Calculated properties

## rhombohedral LaAl(CN2)3 (R3c, no. 161)
r²SCAN results
formation energy from the elements: -0.68 eV/atom

## 2H-WSeS
optB86b-vdW results
formation energy from the elements: -0.72 eV/atom

## monoclinic Cu2Th3S7 (P21/c, no. 14)
r²SCAN results
formation energy from the elements: -1.69 eV/atom

## monoclinic Gd2Si2O7 (P21/c, no. 14)
r²SCAN results
formation energy from the elements: -3.43 eV/atom

## LaYNiGa2 (Cmcm)
r²SCAN results
formation energy from the elements: -0.51 eV/atom

## Nb2O3 (P4/mmm)
r²SCAN results
formation energy from the elements: -2.46 eV/atom

## hexagonal AgCu3O4 (P-6m2, no. 187)
r²SCAN results
formation energy from the elements: -0.58 eV/atom

## triclinic GaC2H6TeCl (P1, no. 1)
r²SCAN+rVV10 results
formation energy from the elements: -0.38 eV/atom

## monoclinic GeNb2Se4 (P21/c, no. 14)
r²SCAN+rVV10 results
formation energy from the elements: -0.84 eV/atom

## tetragonal BaPdSnSe4 (I4/mcm, no. 140)
r²SCAN results
formation energy from the elements: -0.48 eV/atom

## triclinic Ag31N16S8O16I (P1, no. 1)
r²SCANh results
formation energy from the elements: -0.03 eV/atom

## rhombohedral Cs2PbW3O12 (R32, no. 155)
r²SCAN results
formation energy from the elements: -2.17 eV/atom

## orthorhombic W2GaGeSi2 (Aem2, no. 39)
r²SCAN results
formation energy from the elements: -0.09 eV/atom

## Nd4Sm2O9 (C2/m)
r²SCAN results
formation energy from the elements: -3.65 eV/atom

## tetragonal RbNbO3 (P42/m, no. 84)
r²SCAN results
formation energy from the elements: -2.64 eV/atom

## orthorhombic Sr2PdO3 (Immm, no. 71)
r²SCAN+rVV10 results
formation energy from the elements: -2.34 eV/atom